DFT results

Crystal & Space group & Case & Theory & Result \\
\hline
I1 La1 Ni1 O6 (11-20) surface & #149 & 7.8-Å-thick slab & r²SCAN+rVV10 & CBM depth below vacuum 5.10 eV \\
Ba2 Cu1 Zn1 (110) surface & #38 & 9.8-Å-thick slab & DFT (LDA) & E$_{vac}$ − E$_F$ 1.22 eV \\
Ni2SnSb & P-6m2 & neutral Sn vacancy, 32-atom cell & DFT (r2SCAN) & near-Fermi-level density of states (DOS, window half-width ≈ 0.4 eV) 0.506 states/eV per atom \\
Hg1 K4 P2 (11-20) surface & #166 & 11.2-Å-thick slab & PBE0@PBE & ionization potential 3.52 eV \\